Computed values

Task: estimate the rev-vdW-DF2 result for N2 adsorbed on Ir(211) precovered with 9.1 NH per nm² (1.09 nm² cell) (remark: the layer rearranges into a higher form than its reference, and a lower one may exist).
Answer: shortest adsorbate-to-substrate N–Ir bond distance 1.91 angstrom and d_N–N of the adsorbed species 1.12 angstrom